DFT results

| formula | system | functional | remark | log₁₀(k/s⁻¹) at 200 °C | log₁₀(k/s⁻¹) at 300 °C | log₁₀(k/s⁻¹) at 400 °C |
|---|---|---|---|---|---|---|
| inward migration of O at the mixed Si/Ti-terminated (131) surface of C54-TiSi2 | axes a < b < c, the most weakly bound atom of an adsorbed layer of 9.5 O atoms/nm² (7 per cell), with the others left on the surface, from its most stable site on the surface to that up to 2.15 Å deep | RPBE + harmonic transition-state theory on rescaled rev-vdW-DF2 geometries and vibrations | not checked against measurements | 0.8 | 2.9 | 4.4 |